Calculated properties

Within LDA, a (110)-oriented surface of FeCo in #221 (film thickness 5.9 Å) is found to have a work function φ of 5.3 eV.
A (100)-oriented surface of Fe2Y3B2N3 in #139 (film thickness 5.1 Å) was studied in HSE06 (remark: doubtful), where its work function φ equals 3.3 eV.
A (0001)-oriented surface of SnPt3 in #194 (film thickness 9.2 Å) was studied in HSE12s, where its work function φ equals 5.3 eV.
A thin (101)-oriented layer of Bi2AuY (t_film ≈ 8 Å, surface ∥ parent {112}_tet) was studied in BEEF-vdW, where its work function φ equals 4.3 eV.
A (100)-oriented surface of CuAu in #141 (film thickness 11.3 Å) was studied in HSE06, where its work function φ equals 4.5 eV.
Within r2SCAN, a (110)-oriented surface of Ni2MnSc3 in #123 (film thickness 4.4 Å) is found to have a work function φ of 3.3 eV.
An iodine-on-sulfur substitution (I_S) (site 2 of 3) in a sheet of VMoS3Se (I doping level: 5.56%) was studied in HSE06 (remark: doubtful), where its work function φ equals 6.0 eV.
Within HSE06, a (100)-oriented surface of In2Pd3As in #36 (film thickness 11.6 Å) is found to have a work function φ of 4.2 eV.
A thin (010)-oriented layer of Zn5Pd (~12 Å thick) was studied in PBEsol, where its work function φ equals 4.5 eV.
Within LDA, the (11-20) surface of MgYRh4Sb2 in R-3m (11.1 Å film) is found to have a work function φ of 3.9 eV.
Within r2SCAN, a (101)-oriented surface of Si4C in #141 (film thickness 10.4 Å) is found to have a work function φ of 5.2 eV.
A thin (110)-oriented layer of CuRuYLa (~7 Å thick) was studied in HSE06, where its work function φ equals 3.2 eV.
The (11-20) surface of TaNb2C2 in R-3m (6.3 Å film) was studied in rev-vdW-DF2, where its work function φ equals 3.8 eV.
Within PBEsol, a (100)-oriented surface of Sn2IrRhBa in #119 (film thickness 4.4 Å) is found to have a work function φ of 3.7 eV.
A (11-20)-oriented surface of Al3CoRhRu in #156 (film thickness 8.3 Å) was studied in HSE06, where its work function φ equals 4.7 eV.
Within HSE06, the (010) surface of YWO4 in Cmmm (3.4 Å film) (remark: doubtful) is found to have a work function φ of 3.3 eV.
Within HSE06, a thin (001)-oriented layer of Zn6Ag3Au2 (thickness: approx. 10 Å, indexing: ordered cell, substitution: Cu for outermost Au) is found to have a work function φ of 4.3 eV.
The (101) surface of MoNi4 in I4/m (6.0 Å film) was studied in r2SCAN, where its work function φ equals 4.8 eV.
A (11-20)-oriented surface of Al2CuNiCo in #156 (film thickness 7.8 Å) was studied in vdW-DF2, where its work function φ equals 4.5 eV.
Within r2SCAN, a (001)-oriented surface of GaMg8 in #139 (film thickness 8.8 Å) is found to have a work function φ of 3.7 eV.
The (010) surface of Ti6WIr5 in Cmmm (19.3 Å film) was studied in r2SCAN, where its work function φ equals 4.5 eV.
A (010)-oriented surface of ZnP2 in #33 (film thickness 7.6 Å) was studied in PBEsol, where its work function φ equals 5.1 eV.
Within rev-vdW-DF2, a (11-20)-oriented surface of ordered W0.75Mo0.25C in #187 (film thickness 4.3 Å) is found to have a work function φ of 4.7 eV.
Within r2SCAN, a (10-10)-oriented surface of AlGa5N3As3 in #157 (film thickness 16.0 Å) (remark: doubtful) is found to have a work function φ of 4.4 eV.